DFT results

IrAl (space group Pm-3m, No. 221), substitutional Pt on the Al sublattice at an anti-phase boundary on (110), R = 1/2[1-11], after in-plane sliding away from the ideal structure | DFT (r2SCAN) | Q_Bader(Pt), site nearest the fault plane -0.76 e | nearest-neighbor distance of Pt on the site nearest the fault plane 2.582 angstrom | Bader charge on Pt in the bulk-like region far from the fault -0.52 e | nearest-neighbor distance of Pt far from the fault 2.669 angstrom | relaxation volume far from the fault 4.4 Å3
gas-phase dissociative ionization e⁻ + ZrPhCl3 → ZrCl3⁺ + Ph + 2 e⁻ | ωB97M-V//ωB97X-D3(BJ) (remark: not checked against measurements) | thermochemical reaction threshold ΔE(0 K) 11.30 eV
wurtzite-structure GaN containing 16.7 at.% zinc and 16.7 at.% hafnium relative to total cations, cell and ions relaxed to zero stress, single Ga32Zn8Hf8N48 SQS cell | DFT (r2SCAN) (remark: not checked against measurements) | piezoelectrically stiffened longitudinal sound velocity along the c axis 6.48 km/s
Pt3Ti (space group Pm-3m), superlattice intrinsic stacking fault on (111), with a shift of 1/3[-1-12] | LDA on r²SCAN geometries (remark: the same calculation in r2SCAN missed its lab check) | planar fault energy -61.7 mJ/m²
MgRuSn4 (space group I4/mcm), r2SCAN structure | LAK | product of bulk resistivity and electron mean free path for current along a, with constant mean free path 84.3 ×10⁻¹⁶ Ω m² | c-axis ρ₀λ figure of merit in the constant-mean-free-path approximation 25.2 ×10⁻¹⁶ Ω m² | ρ×λ figure of merit (constant mean free path, from the isotropic average of the conductivity tensor) 47.3 ×10⁻¹⁶ Ω m²
bare Mo(110), Mo atom (in Cl2Mo; bonded to 2 Cl, and to 4 Mo of the surface) of the adsorbed product of the step MoCl3* → MoCl2* + Cl* (earlier: MoCl5 dissociates at its bond to Cl, then the fragment gives Cl to the face), coverage 0.89 per nm² | r²SCAN+rVV10 (remark: the product may have lower forms) | smallest bond length d(Mo–Cl) 2.40 angstrom | longest Mo–Cl bond length 2.45 angstrom | shortest bond length Mo-Mo (to the surface) 2.32 Å | longest bond length Mo-Mo (to the surface) 3.23 Å | Δz above the uppermost heavy atom of the adsorbate-free surface 1.9 angstrom
BCl3 + N2H4 → BCl2NHNH2 + HCl TS (protolysis, gas phase), reaction path with 2S+1 = 1 | ωB97X-D3(BJ) | absolute value of the imaginary frequency 775 cm-1 | Hirshfeld group charge Q of the atoms originating from the first reactant -0.27 e
vanadium on W's site in free-standing monolayer 2H-WTe2 | r²SCAN+rVV10 | thermodynamically stable charge state with the Fermi level at mid-gap -1 e
amorphous InGaZnO4 with 6.9 OH per nm², Cl atom (in Cl2HSi; bonded to Si; accepting an H bond from O; one of 2 alike) of reacted SiHCl3 (split into Cl2HSi (on O) and Cl (on Ga)), coverage 0.86 per nm² | r²SCAN+rVV10 (remark: one small patch, and a learned potential made the glass; the surface is metastable, as it has a lower form; other products may be lower) | bonded Cl–Si distance 2.08 angstrom | acceptor···H separation in the H bond accepted from O–H 2.29 angstrom | Δz above the uppermost heavy atom of the adsorbate-free surface 0.9 angstrom
O vacancy in the vicinity of the a-InGaZnO4/a-SiO2 interface, 0.7 Å into the amorphous InGaZnO4 from interface 2, total charge +2, reaction: H in the O vacancy + H on a nearby anion → the vacancy + H2 | HSE06 + transition-state theory with a kT/h prefactor (remark: one path at one site in one model; may include a change elsewhere in the stack; not checked against measurements) | common logarithm of the forward rate coefficient in s⁻¹, with zero-point correction, at 125 °C -7.1 | common logarithm of the forward rate coefficient in s⁻¹, with zero-point correction, at 400 °C 1.3 | log10 k_−1 (k_−1 in s⁻¹, reverse step, ZPE-corrected) at 125 °C 6.1 | log10 k_−1 (k_−1 in s⁻¹, reverse step, ZPE-corrected) at 400 °C 9.1
wurtzite-structure Al0.75Sc0.25N with 8.33% of its cation sites occupied by Ga, (0001) film, +1% biaxial strain, Al32Sc12Ga4N48 SQS cell, homogeneous polarization switching via the h-BN-like structure | HSE06 on r²SCAN+rVV10 geometries (remark: not checked against measurements) | ferroelectric switching energy barrier 241.1 meV per formula unit
(111)-oriented TiN with O on every N site of the next growth layer and H attached to one of every three such O atoms, surface O atom (bonded to 3 Ti; 0.1 Å below the surface's top heavy atom; one of 8 alike) | r²SCAN ΔSCF on r²SCAN+rVV10 geometries (remark: its lab check passed, but had no case like this; an idealized termination) | O 1s binding energy (referenced to the Fermi level, calibrated to one measured line) 530.14 eV
the gas-phase ligand exchange SiHCl3 + Si2H6 → SiH2Cl2 + SiH3SiH2Cl | transition-state theory with Eckart tunneling on ωB97M-V//ωB97X-D3(BJ) (remark: not checked against measurements) | log₁₀ of the second-order rate constant (cm³ molecule⁻¹ s⁻¹) in the infinite-pressure limit at 100 °C -39.3 | log₁₀ of the second-order rate constant (cm³ molecule⁻¹ s⁻¹) in the infinite-pressure limit at 200 °C -34.0 | log₁₀ of the second-order rate constant (cm³ molecule⁻¹ s⁻¹) in the infinite-pressure limit at 300 °C -30.4 | log₁₀ of the second-order rate constant (cm³ molecule⁻¹ s⁻¹) in the infinite-pressure limit at 400 °C -27.9
α-AlF3, substitutional Cl on the F site | DD-RSH-CAM | shortest Cl–F bond length, q = +4 1.52 angstrom | Δr(Cl) from the lattice site, q = +4 1.52 angstrom | shortest Cl–F bond length, q = +2 1.62 angstrom | Δr(Cl) from the lattice site, q = +2 1.49 angstrom | shortest Cl–Al bond length, q = +1 2.36 angstrom | Δr(Cl) from the lattice site, q = +1 0.88 angstrom
pair of neutral Li and F atoms in vacuum, lowest state found, referenced to the free atoms | scalar-relativistic MP2 (remark: not checked against measurements) | E_int at R = 0.4 Å 140.6 eV | E_int at R = 0.45 Å 105.2 eV | E_int at R = 0.5 Å 81.86 eV | E_int at R = 0.6 Å 53.63 eV | E_int at R = 0.7 Å 33.16 eV | E_int at R = 0.8 Å 18.25 eV
gaseous TeMe(SMe), name: (methanethiolato)(methyl)tellurium | ωB97M-V without VV10//ωB97X-D3(BJ) (remark: not checked against measurements) | orientationally averaged static electronic polarizability 13.5 Å3